Simulation summary

zircon-type HfSiO4, zinc replacing hafnium (Zn_Hf), net charge -2 e
functional: r2SCAN
remark: such values missed their lab check, which had only other elements; the frozen core may make Hf's shifts 10 to 20% too large
initial-state Hf 4f core-level shift (CLS) in binding energy vs. pristine bulk, mean over 4 atoms 3.5 Å from the defect centre: -0.76 eV

cyclo-CH2CH2CH2CHCHCH adsorbed on Rh(211)
functional: optB88-vdW//rev-vdW-DF2
remark: the same calculation in rev-vdW-DF2 missed its lab check
formation energy w.r.t. CH4(g) + H2(g): 3.38 eV

Al3O3N (amorphous), one He atom, at rest in the lowest-energy site of one cell, centered 2.24 Å from the nearest atom of the pristine glass, shortest contact He–O 2.32 Å
functional: r²SCAN+rVV10
remark: a learned potential made the glass
q_Bader(He): -0.04 e
maximum displacement magnitude among the glass matrix atoms: 0.10 Å
energy cost of deforming the glass: 0.03 eV

Be-doped rock-salt MgO (1 Be replacing Mg in 16 formula units), (001) epi layer, fully strained to NbN, sp. gr. C1m1
functional: r²SCAN+rVV10
remark: not checked against measurements
elastic strain energy relative to the stress-free state: 89.7 meV per formula unit
avg. in-plane stress (tensile +, compressive −): 12.4 GPa
biaxial strain (positive = tensile): 5.51 %

rhombohedral GeTe, ruthenium interstitial (Ru_i)
functional: HSE06
remark: a lower state may be missing; a charge may not be stable; this method missed its lab check on levels
ZPL for capture of a valence-band hole (initial charge state -1): 0.44 eV
lattice relaxation energy for hole capture by the -1 charge state: 0.15 eV
mean phonon energy E_ph for capture of a hole by the -1 charge state: 14 meV
Huang–Rhys factor (lower bound) for hole capture in the -1 charge state: 10.5
classical activation energy for non-radiative capture of a hole by the defect with charge -1: 0.14 eV
luminescence peak if a centre of charge -1 captures a hole radiatively: 0.29 eV

gaseous Si2Cl6, name: hexachlorodisilane (HCDS)
functional: binary-encounter-Bethe (BEB) theory on Hartree-Fock orbitals with an ωB97M-V threshold
remark: not checked against measurements
σ_ion (total, electron impact, 12 eV): 0.191 Å²
σ_ion (total, electron impact, 15 eV): 1.78 Å²
σ_ion (total, electron impact, 20 eV): 7.13 Å²
σ_ion (total, electron impact, 30 eV): 14.8 Å²
σ_ion (total, electron impact, 50 eV): 21.0 Å²
σ_ion (total, electron impact, 70 eV): 22.2 Å²

H/InN(0001), reaction Mg(C5H5)2(g) + H* → MgC5H5* + C5H6(g) (exchange with a surface group; the molecule's C atom bonds to the surface group's H atom, and the rest of the molecule stays on the surface) at a surface In atom, 3/4 ML H, 1.30 nm² supercell
functional: transition-state theory on rev-vdW-DF2//r²SCAN+rVV10
remark: not checked against measurements
log10 of the rate constant in s⁻¹ from an intermediate at 400 °C: 5.5
log10 of the rate constant in s⁻¹ from an intermediate at 550 °C: 6.9
log10 of the rate constant in s⁻¹ from an intermediate at 700 °C: 8.0

the gas-phase protolysis Rh(CH2CHCH2)(CO)2 + HCOOH → Rh(HCOO)(CO)2 + CH3CHCH2
functional: PBE0-D3(BJ)//ωB97X-D3(BJ)
remark: the same calculation in ωB97M-V missed its lab check on transition metals' reaction enthalpies
enthalpy of reaction at 298 K: 5.1 kJ mol⁻¹

Y on the Al site of an amorphous Al2O3 film stacked between Mo(110) electrodes, 2.7 Å from the outermost electrode plane at interface 1, site bonded to 4 O, 8.9×10¹³ cm⁻²
functional: PBEsol
remark: one site in one model; includes a wider rearrangement of the stack; not checked against measurements
formation energy at the electrode's Fermi level (against hcp Y and fcc Al): -1.21 eV

a-HfO2 (6.7 OH/nm²), reaction [C4H9O3P]H* + HfCl4 → [C4H9O3P]HfCl3* + HCl at a full inhibitor layer of butylphosphonic acid (bound by BuPO3H2 + OH* → PC4H10O3* + H2O; 3.3 per nm²), less one molecule per cell,, surface cell area 1.19 nm²
functional: HSE06-D3(BJ)//r²SCAN+rVV10
remark: not checked against measurements; one patch of a glass that a learned potential made; the reference layer relaxed to a lower form
apparent barrier (transition state vs. separated reactants): -0.99 eV
E_TS − E_IS, with the adsorbed state as initial state (IS): 0.98 eV
E(adsorbed products) − E(separated reactants): -1.26 eV
ΔE_rxn (separated reactants → separated products): -1.13 eV

the first transition state in the aqueous cleavage of the Si-O bond of Si(CH2SiH3)(OH)2-OSiH3 (a cluster model of a low-k film or a silane's monolayer) by water, 3 further explicit waters, in pure water, associative path; at this point: Si-O forms and 2 H transfers
functional: ωB97M-V/SMD//B3LYP-D4
Si-O Wiberg bond order (bond to the leaving group): 0.54
IAO net charge q(Si) of the central atom: 1.76 e
charge of the departing O atom in the intrinsic atomic orbital basis: -1.04 e
forming-bond Si–O Wiberg index: 0.49

loss of H⁺ from the C7H7N2⁺ cation to give neutral C7H6N2 in water, ligand, in any protonation state: benzimidazole
functional: ωB97M-V/SMD//B3LYP-D4 with no outer waters and a literature proton hydration energy
remark: this method missed its lab check; the method's mean absolute error on like measurements is 3.0 log units
−log K_a at 25 °C: 2.7
standard reaction Gibbs energy at 25 °C: 15.6 kJ mol⁻¹

bare (0001) face of ruthenium, reaction HfCp(OMe)3 → C8H13HfO3* + H* (by C-H scission; HfCp(OMe)3 = (cyclopentadienyl)trimethoxohafnium) at a full inhibitor layer of bis(dimethylamino)dimethylsilane (bound by SiMe2(NMe2)2 → SiC6H17N2* + ½ H2; 1.9 per nm²), less one molecule per cell,, 1.57 nm² supercell, gas pressure 10 Pa
functional: transition-state theory on rev-vdW-DF2//r²SCAN+rVV10
remark: not checked against measurements; assumes that the H is carried off; with estimated vibrations
log₁₀ of the net reaction rate per surface site (s⁻¹) at 150 °C, side reactions ignored: 1.9
log₁₀ of the net reaction rate per surface site (s⁻¹) at 250 °C, side reactions ignored: 0.4
log₁₀ of the net reaction rate per surface site (s⁻¹) at 350 °C, side reactions ignored: -0.6

short-circuited LaNiO3(001)/wurtzite AlN(0001)/LaNiO3(001) capacitor with NiO2-terminated electrodes, 8 cation planes thick, cubic perovskite LaNiO3 strained to fit the film, single domain
functional: LDA on r²SCAN+rVV10 geometries
remark: not checked against measurements; an electrode reconstructed; an interface reacted; sensitive to spin
out-of-plane electric field E_film (negative if opposed to the polarization P): 0.9 MV/cm

gaseous MoOCl(NEt2), name: chloro(diethylamido)oxomolybdenum
functional: binary-encounter-Bethe (BEB) theory on Hartree-Fock orbitals with an ωB97M-V threshold
remark: not checked against measurements; its ionization threshold is unsure; Hartree-Fock's electronic state may differ from DFT's; a ground state's spin is unsure
σ_ion (total, electron impact, 8 eV): 0.00651 Å²
σ_ion (total, electron impact, 10 eV): 0.193 Å²
σ_ion (total, electron impact, 12 eV): 0.560 Å²
σ_ion (total, electron impact, 15 eV): 2.14 Å²
σ_ion (total, electron impact, 20 eV): 6.49 Å²
σ_ion (total, electron impact, 30 eV): 13.1 Å²

Al-terminated RuAl(100) with an adlayer of OH, supercell area of 1.07 nm²
functional: rev-vdW-DF2
remark: not checked against measurements; the surface itself rearranges
E_f per adsorbate at 9.3 nm⁻² (average, referenced to H2O(g) and H2(g)): -1.40 eV
E_f per adsorbate at 11.2 nm⁻² (average, referenced to H2O(g) and H2(g)): -1.37 eV
E_f per adsorbate at 13.0 nm⁻² (average, referenced to H2O(g) and H2(g)): -1.25 eV
E_f per adsorbate at 19.5 nm⁻² (average, referenced to H2O(g) and H2(g)): -0.85 eV